First-principles data

[r2SCAN meta-GGA] trigonal TaW3S4Se4 in P3m1, -1% [1-100] uniaxial strain: density of states within about 0.4 eV of the Fermi level = 0.186 states/eV per atom